DFT results

With GGA-PBEsol, we obtain for Ca2AlSi in Amm2 a bulk elastic modulus of 47 GPa. Calculations on CsKCaH4 in I4mm with r²SCAN yield a bulk elastic modulus of 17 GPa. Calculations on BiGaO2S in P4mm with MACE-MPA-0 (machine-learned potential) yield a bulk elastic modulus of 100 GPa. With MACE-MPA-0 (machine-learned potential), we obtain for Sr4SnTe5 in R-3m a bulk elastic modulus of 36 GPa. Calculations on HfZr2B6 in P6/mmm with HSE yield a bulk elastic modulus of 255 GPa. With GGA-PBEsol, we obtain for Ga2AsPS6Se2 in P1 a bulk elastic modulus of 22 GPa. Calculations on SrMgZn2 in R-3m with MACE-MPA-0 (machine-learned potential) yield a bulk elastic modulus of 31 GPa. Calculations on ScAuIn in F-43m with r²SCAN yield a bulk elastic modulus of 92 GPa. With GGA-PBEsol, we obtain for Ta8SiGe3 in P422 a bulk elastic modulus of 218 GPa. With r²SCAN, we obtain for W2Ru6Al3Ga in I4mm a bulk elastic modulus of 244 GPa. With PET-OMAD-S (machine-learned potential), we obtain for Y2CuGe in Amm2 a bulk elastic modulus of 72 GPa. Calculations on Hf4CN3 in Pmmm with GGA-PBEsol yield a bulk elastic modulus of 282 GPa. With GGA-PBEsol, we obtain for Ag7Al in Fm-3m a bulk elastic modulus of 120 GPa. Calculations on ZrNi3Si2 in P6/mmm with r²SCAN (remark: doubtful) yield a bulk elastic modulus of 196 GPa. With PET-OMAD-S (machine-learned potential), we obtain for BaCaLa2Au in P4/mmm a bulk elastic modulus of 37 GPa. With GGA-PBEsol, we obtain for Li3CrMo2O6 in C2/m (remark: not the ground state; doubtful) a bulk elastic modulus of 152 GPa. Calculations on Rh2CuGa in Fm-3m with GGA-PBEsol yield a bulk elastic modulus of 221 GPa. With SevenNet-0 (machine-learned potential), we obtain for TiNbGa6 in P4/mmm a bulk elastic modulus of 111 GPa. With rVV10, we obtain for Tl4BiSb3 in I4/mmm a bulk elastic modulus of 37 GPa. With GGA-PBEsol, we obtain for La10MgCd in I4/mmm a bulk elastic modulus of 29 GPa. With r²SCAN, we obtain for YSi2NbO8 in I-4m2 a bulk elastic modulus of 213 GPa. Calculations on W10AgAu in C2/m with MACE-MPA-0 (machine-learned potential) yield a bulk elastic modulus of 257 GPa. Calculations on SrNiCuSi in R3m with GGA-PBEsol yield a bulk elastic modulus of 78 GPa. With GGA-PBEsol, we obtain for B2 ScRu in Pm-3m a bulk elastic modulus of 157 GPa. Calculations on MgSc4Zr in P4/mmm with MACE-MPA-0 (machine-learned potential) yield a bulk elastic modulus of 48 GPa. Calculations on Mg2SnSiO6 in C2/m with PET-OMAD-S (machine-learned potential) yield a bulk elastic modulus of 167 GPa. With PET-OMat-S (machine-learned potential), we obtain for In4GaPAs4 in Imm2 a bulk elastic modulus of 52 GPa. With PET-MAD-S 1.6 (machine-learned potential), we obtain for Cs3TaSe2Po2 in Fmm2 a bulk elastic modulus of 13 GPa. Calculations on Zn2Sb2O7 in C2/m with GGA-PBEsol yield a bulk elastic modulus of 75 GPa. Calculations on KSrP in F-43m with vdW-DF2 yield a bulk elastic modulus of 26 GPa. Calculations on Ba2Rh2Zn in Immm with GGA-PBEsol yield a bulk elastic modulus of 57 GPa. Calculations on Sr4As2BrI in R-3m with GGA-PBEsol yield a bulk elastic modulus of 30 GPa.